DFT results

4H-SiC [P63mc], Mn on C's site, 4H polytype, quasi-cubic (k) C site, charge +2, 3 unpaired electrons, Mn relaxed off the site, like an interstitial beside a vacancy, no free-carrier scattering, 1e20 defects/cm³ / r2SCAN + T-matrix and Boltzmann transport (remark: this method missed its lab check on dopants that give free carriers; leaves out scattering by the defect's spin or reorientation) / mean rate of pure mass-difference scattering of phonons by defects at 2 THz: 0.18 ns⁻¹ / mean rate of pure mass-difference scattering of phonons by defects at 3 THz: 1.1 ns⁻¹ / mean rate of pure mass-difference scattering of phonons by defects at 4 THz: 4.5 ns⁻¹ / mean rate of pure mass-difference scattering of phonons by defects at 6 THz: 56 ns⁻¹ / mean rate of pure mass-difference scattering of phonons by defects at 8 THz: 120 ns⁻¹ / mean rate of pure mass-difference scattering of phonons by defects at 12 THz: 49 ns⁻¹